Computed values

We ran rev-vdW-DF2 on Si-precovered Mo(321) (16.2 Si per nm²) with adsorbed H2 (slab cell with a surface area of 1.11 nm²) (remark: this method missed its lab check on clean surfaces) and found that its adsorption energy ΔE_ads (exothermic negative) is -0.07 eV. When 1,3-dimethylimidazol-2-ylidene adsorbed on TiN(111), with a full layer of O in the places of the next N, and H on one O in three (coverage 1.08 per nm², intact) is calculated with rev-vdW-DF2 (remark: not checked against measurements; the search probably missed a loosely bound state; an idealized termination; at best metastable, as a reacted form is lower in r2SCAN+rVV10; a bond of the surface opens), the adsorbate binding energy Eb (more negative = stronger binding) is 1.01 eV. We ran RPBE-D3//r2SCAN+rVV10 on Si(OEt)4 adsorbed on dried amorphous SiO2, with strained, exposed Si and 1.4 free OH per nm² (molecular adsorption, coverage 0.69 nm⁻²) (remark: the same calculation in r2SCAN+rVV10 missed its lab check; one small patch, and a learned potential made the glass; the surface is metastable, as it has a lower form; at best metastable, as a reacted form is lower in r2SCAN+rVV10) and found that its adsorbate binding energy Eb (more negative = stronger binding) is -1.62 eV. We ran RPBE//rev-vdW-DF2 on MoF3 surface species on a Mo3Si(110) slab with silicon termination (remark: the same calculation in rev-vdW-DF2 missed its lab check) and found that its adsorption energy ΔE_ads (exothermic negative) is -2.59 eV and its energy of formation from Mo(s), HF(g) and H2(g) is -1.64 eV. We ran RPBE-D3//r2SCAN+rVV10 on 1,3-dimethylimidazol-2-ylidene adsorbed on Si(100)-(2×1), with one H on each dimer atom (molecular adsorption, coverage 0.85 nm⁻²) (remark: not checked against measurements) and found that its adsorbate binding energy Eb (more negative = stronger binding) is -0.35 eV. When H2Se adsorbed on bare Rh(111) (coverage 1.01 per nm², intact) is calculated with RPBE (remark: the same calculation in r2SCAN+rVV10 missed its lab check; at best metastable, as a reacted form is lower in r2SCAN+rVV10), the adsorbate binding energy Eb (more negative = stronger binding) is -0.55 eV. When acetic acid adsorbed on amorphous HfO2 with 6.7 OH per nm² (coverage 0.84 per nm², intact) is calculated with HSE06-D3//r2SCAN+rVV10 (remark: not checked against measurements; one small patch, and a learned potential made the glass), the adsorbate binding energy Eb (more negative = stronger binding) is -1.31 eV. When H2O adsorbed on bare monoclinic ZrO2(-111) (coverage 0.75 per nm², intact) is calculated with RPBE-D3//r2SCAN+rVV10 (remark: at best metastable, as a reacted form is lower in r2SCAN+rVV10), the adsorbate binding energy Eb (more negative = stronger binding) is -1.02 eV.